| formula | symmetry | method | remark | energy difference ΔE with respect to the Pm3̄m phase [meV per atom] |
|---|---|---|---|---|
| Pd3Al | Fm-3m | BLYP | doubtful: it includes the strain energy of another functional's geometry | 10.38 |